* Ag8SiS6 (Pna21): TASK excess of the minimum direct energy gap over Eg (DFT, TASK functional) 0.00 eV